First-principles data

* hydroxylated m-HfO$_{2}$($\bar{1}$11) (2.3 terminal OH/nm², 2.3 bridging OH/nm²), reaction O-H* + MoCl5 → O-MoCl4* + HCl (with that O pulled off the surface), lateral cell area 1.31 nm², under 10 Pa of gas: transition-state theory on rev-vdW-DF2//r2SCAN+rVV10 (remark: this method missed its lab check on sticking probabilities; a lower path may exist; includes a rearrangement of the surface; other bonds change too; with estimated vibrations) log10 of the net rate per site in s⁻¹, ignoring competing reactions (150 °C) -1.9, log10 of the net rate per site in s⁻¹, ignoring competing reactions (250 °C) 0.9, log10 of the net rate per site in s⁻¹, ignoring competing reactions (350 °C) 2.8, log10 of the net rate per site in s⁻¹, ignoring competing reactions (450 °C) 3.9